Calculated properties

Within r²SCAN+D4, rhombohedral La2Ge2Se in R-3m is found to have a net magnetic moment of 0.0 μB per atom.
MgZnTi2O6 in R3 was studied in r²SCAN, where its density equals 4.55 g/cm³, its energy above competing phases equals 4 meV/atom and its cohesive energy equals 5.91 eV/atom.
trigonal ScHf2C3 (scandium hafnium carbide) in P-3m1 was studied in r²SCAN, where its net magnetic moment equals 0.0 μB per atom.
Within HSE06, monoclinic Y2ZrO5 (yttrium zirconium oxide) in P21/c is found to have a calculated least direct gap of 5.53 eV.
orthorhombic LaMnSbO6 in Pna21 was studied in r²SCAN, where its formation energy equals -2.4 eV per atom.
Within AMSET without the carriers' screening of phonons (r²SCAN's bands fitted to HSE06's, with spin-orbit coupling), monoclinic SiBrCl2 in C2/m is found to have a share of polar phonons in the pure crystal's scattering of electrons at 600 K of 87 %, a ratio of the best axis's peak power factor with electrons at 600 K by AMSET to the worst axis's at that doping of 7.1, a peak power factor with electrons at 600 K by AMSET along the best axis of 1.4 μW/(cm K²), a conductivity with 10¹⁹ electrons per cm³ at 600 K by AMSET of 1 S/cm and a mobility with 10¹⁹ electrons per cm³ at 600 K by AMSET of 1 cm²/(V s).
monoclinic P2Se5 in P21/c was studied in HSE06, where its least vertical distance from the electrons' band to the next, near its edge, in HSE06, up to 5 eV equals 0.00 eV and its mean mass of the heavier carrier in HSE06 equals 2.42 mₑ.
3R-ZrCl2 was studied in strained cells' stresses (r²SCAN+rVV10), where its longitudinal modulus, as AMSET was given it equals 74 GPa.
Within rev-vdW-DF2, rhombohedral Bi2SnTe4 (bismuth tin telluride) in R-3m is found to have a density of 7.32 g/cm³ and an energy above competing phases of -5 meV/atom. In the lab, it shows a density of 7.49 g/cm³ (trigonal, calculated from lattice parameters).
tetragonal MgZrN2 (magnesium zirconium nitride) in I41/amd was studied in a calculation of effective masses (r²SCAN on HSE06's structure, without spin-orbit coupling), where its density-of-states mass of the electrons equals 0.39 mₑ, its density-of-states mass of the holes equals 1.28 mₑ, its mean hole mass equals 0.59 mₑ, its electrons' least distance to the next band, among the states near their edge equals 1.91 eV, its electron mass in the lightest direction equals 0.21 mₑ and its electron mass in the heaviest direction equals 1.50 mₑ.
monoclinic BaW2O6 (barium tungsten oxide) in C2/m was studied in r²SCAN+U (remark: without scattering by spins), where its lattice thermal conductivity along a at 300 K by the Boltzmann equation in r2SCAN+U equals 4.01 W/(m K), its lattice thermal conductivity along b at 300 K by the Boltzmann equation in r2SCAN+U equals 4.38 W/(m K), its lattice thermal conductivity along c at 300 K by the Boltzmann equation in r2SCAN+U equals 2.21 W/(m K), its lattice thermal conductivity in its best direction at 300 K by the Boltzmann equation in r2SCAN+U equals 4.38 W/(m K) and its mean lattice thermal conductivity with one isotope of each element at 300 K by the Boltzmann equation in r2SCAN+U equals 3.55 W/(m K).
Within Boltzmann equation in the hybrid HSE06, rhombohedral La3MoO6 (lanthanum molybdenum oxide) in R-3 is found to have a share of the lattice thermal conductivity that is tunnelling between modes at 300 K by the Boltzmann equation in HSE06 of 5.65 % and a mean width of the phonons, as a share of their frequency, in HSE06 at 300 K of 2.1 %.
Within r²SCAN with the gap of HSE06, with independent particles, tetragonal Ba3GeO5 in I4/mcm is found to have a highest principal long-wave refractive index of 1.88 and an energy of the single oscillator that stands for its dispersion of 10.2 eV.
orthorhombic Li2ZnSnS4 (lithium zinc tin sulfide) in Pmn21 was studied in r²SCAN, where its static dielectric constant equals 7.
MgSc2O4 in Imma was studied in DD-RSH-CAM, where its calculated band gap equals 7.8 eV.
Within r²SCAN, the (121) surface of TiMo3 in Immm is found to have a surface energy of 3.1 J/m².